Sn GB diffusion in bcc Mo (along the Σ3(112)[1-10] STGB) was studied in PBEsol (remark: the same calculation in r2SCAN missed its lab check), where its relative energy of substitutional Sn, referenced to the most stable Sn state there equals 0.00 eV and its energy of the Sn–vacancy pair on the Mo lattice sites above the Sn ground-state configuration there equals 2.11 eV.